Crystal, Space group, Case, Functional, Electronic density of states near the Fermi level (within about 0.2 eV) [states/eV per atom]
VRh8, I4/mmm, "(100) surface, 8.0 Å film", MS1, 1.075